Computed values

Crystal; Symmetry; System; Theory; Remark; Result
cubic rhodium metal; Fm-3m; close-packed B-type step (triangular microfacet) on the (111) surface, unreconstructed, monatomic step, from vicinal (331), terrace width 5.4 Å; PBEsol; -; "lowering of the step energy by relaxation (per period) 86 meV; number of missing neighbours per period (within 3.20 Å, beyond the terraces') 2; step period 2.67 Å; step height 2.18 Å"
gas-phase ion-pair formation e⁻ + EtPO3H2 → CH2P(O)(OH)2⁻ + CH3⁺ + e⁻; -; parent molecule: ethylphosphonic acid; CCSD(T)//ωB97X-D3(BJ); not checked against measurements; thermochemical threshold energy at 0 K 11.77 eV
coincidence interface of NiAl(110) with Ru(0001); -; 8:15 lattice match, 30° rotation, strains of -0.2% and -2.2% in Ru; r2SCAN; "not checked against measurements; an idealized interface"; work of cleaving inside the NiAl, leaving its interfacial layer attached 3.58 J/m²
gas-phase dissociative electron attachment e⁻ + LaCl2(NEtMe) → LaCl2⁻ + NEtMe; -; -; r2SCAN-D4//ωB97X-D3(BJ); not checked against measurements; thermochemical threshold energy at 0 K 2.35 eV
hydroxylated m-ZrO2(-111), bridging OH coverage 4.5 nm⁻²; -; reaction O-H* + Ru(EtCp)(NC4H4) → O-Ru(EtCp)* + pyrrole (Ru(EtCp)(NC4H4) = (ethylcyclopentadienyl)(pyrrolyl)ruthenium), lateral cell area 1.33 nm², under 10 Pa of gas; transition-state theory on optB88-vdW//r2SCAN+rVV10; not checked against measurements; "Arrhenius activation energy of desorption of the gaseous product (250 °C) 1.05 eV; log10 of the rate constant of desorption of the gaseous product in s⁻¹ (250 °C) 6.5"
4H-polytype SiC, (000-1) surface with bilayer steps, remaining dangling bonds terminated by H; -; "reaction NH3(g) → NH2* + H* (dissociative adsorption; NH2 goes to the Si atom and H to the C atom) at an atom of a step's edge and a top atom bonded to it (bare Si and bare C), lateral cell area of 2.62 nm²"; rev-vdW-DF2//r2SCAN+rVV10; not checked against measurements; "adsorption energy before reaction (negative if bound) -1.29 eV; reaction energy (from the separated reactants to the product) -3.10 eV"
one additional Cl atom incorporated in an amorphous Ta4N5 matrix; -; in one cell, at the highest saddle of the easiest endless path, with nearby atoms Ta 2.36, N 2.38, N 2.43, N 2.52, N 2.52, Ta 2.58, Ta 2.63, Ta 2.99 Å away, without zero-point energy; PBEsol on rescaled r2SCAN geometries; "not checked against measurements; for H in metallic glasses such barriers are mostly above the measured ones; a learned potential made the glass"; activation energy of permeation (per atom, from Cl2 gas) 2.55 eV
Hf0.5Zr0.5O2 (Pca2₁) doped with Sn at 6.25% of the cation sublattice; -; film orientation (001), biaxial strain -2%, alloy model: one Hf15Zr15Sn2O64 SQS, domain state: single, tensor axes: 1 = long axis, 3 = P direction from the fluorite reference; r2SCAN+rVV10; not checked against measurements; "elastic constant C44 98 GPa; elastic constant C55 103 GPa; elastic constant C66 152 GPa"
dissociation of adsorbed CHCHCCH into adsorbed CHCHCC and H on the Co/Si-terminated CoSi2(110) surface; -; -; harmonic transition-state theory on rev-vdW-DF2; this method missed its lab check on barriers; "log10 of the forward rate constant in s⁻¹ (200 °C) -3.3; log10 of the forward rate constant in s⁻¹ (300 °C) -0.3; log10 of the forward rate constant in s⁻¹ (400 °C) 1.8; log10 of the backward rate constant in s⁻¹ (300 °C, per site at unit coverages) 6.8"
amorphous Ga-Zn mixed oxide with a molar Ga-to-Zn ratio of 1:2; -; "O atom (neighbours Ga at 1.87 Å (which has 4 O), Ga at 1.89 Å (4 O), Ga at 2.00 Å (4 O); 2.35 Å from the defect) at an O vacancy (charge +1; the missing O was bonded to 1 Ga and 2 Zn; nearest metals Ga at 1.7 Å, Zn at 1.9 Å, Zn at 2.3 Å, Ga at 3.0 Å and Ga at 3.5 Å)"; r2SCAN; "a learned potential made the glass; this form is never the stable one in HSE06"; "net s spin on the atom (in its PAW sphere) 0.009 electrons; net p spin on the atom (in its PAW sphere) 0.079 electrons"
a 5-atom Al cluster on θ-TaN(0001), with a full layer of NH in the places of the next N; -; lowest heaped or upright form; PBEsol; an idealized termination; "shortest Al-Al distance within the cluster 2.49 Å; shortest distance to a surface N atom 1.90 Å; net Bader charge on the cluster 4.35 e; net Hirshfeld spin moment on the cluster 0.0 μB; adhesion energy against the free cluster frozen in this shape (positive if bound) 7.51 eV"
Li-Ti co-doped wurtzite GaN with 12.5% Li and 25% Ti on the cation sites; -; zero pressure, one Ga30Ti12Li6N48 SQS, single-domain state; PBEsol; "the same calculation in r2SCAN+rVV10 missed its lab check; functionals disagree widely"; "piezoelectric constant d33 9.3 pm/V; piezoelectric constant d33,f of a clamped film (along c) 6.09 pm/V"